Simulation summary

According to DFT (PBEsol), Bi1 Ga2 Mg5 (space group I4/mmm, #139) (+1.6% isotropic strain within the (001) plane) has a density of states within about 0.2 eV of the Fermi level of 0.416 states/eV per atom, an energy relative to the unstrained cell of 2.595 meV/atom and a mean in-plane stress, positive in tension of 1.052 GPa.

According to LAK, As3 Ba1 W1 (space group C2/m, #12) has a density of states within about 0.2 eV of the Fermi level of 0.337 states/eV per atom.

According to r2SCAN meta-GGA, C2 Cr1 Hf4 N3 (space group I4mm, #107) (remark: not the ground state) has a density of states within about 0.2 eV of the Fermi level of 0.227 states/eV per atom, a spin polarisation near the Fermi level of 7.48 % and a largest spin moment on one atom of 2.645 μB.

According to rev-vdW-DF2, Ge1 Ni1 S3 (space group P-31m, #162) (at the lattice parameters of SnGeS3) (remark: doubtful) has a density of states within about 0.2 eV of the Fermi level of 0.725 states/eV per atom.